DFT results

We ran DFT (PBEsol) on As<sub>2</sub>Ni<sub>8</sub>P [C2/m] and found that its density of electronic states g(E) within roughly 0.4 eV on either side of the Fermi level is 0.570 states/eV per atom.
We ran PET-OMat-S (machine-learned potential) on P<sub>4</sub>Tb<sub>3</sub>Zr [Cmmm] and found that its ΔE<sub>f</sub> is -1.58 eV atom⁻¹.
We ran GW (G0W0 from r2SCAN) on C<sub>4</sub>Ge<sub>3</sub>Si [P-6m2] (under uniaxial strain of +2% in the [11-20] direction) and found that its calculated band-gap energy is 2.09 eV.
We ran SevenNet-0 (machine-learned potential) on AgCuGeTe<sub>4</sub>Zn [I-4] and found that its lowest zone-center optical phonon frequency (negative if imaginary) is 38.42 cm^-1.
We ran DFT (r2SCAN) on Li<sub>6</sub>MoO<sub>6</sub> [R-3] and found that its θ<sub>D</sub> from the mean sound velocity is 601.3 K.
When Al<sub>4</sub>As<sub>3</sub>In<sub>2</sub>N<sub>3</sub> [P3m1] is calculated with PET-OMat-S (machine-learned potential), the atomic volume is 18.2 Å^3/atom.
We ran SevenNet-l3i5 (machine-learned potential) on Cd<sub>2</sub>TiZn [P4/mmm] and found that its ΔE<sub>f</sub> is -0.05 eV atom⁻¹.
We ran DFT (PBEsol) on BiSc<sub>5</sub>Se<sub>4</sub> [Immm] and found that its calculated band-gap energy is 0.00 eV.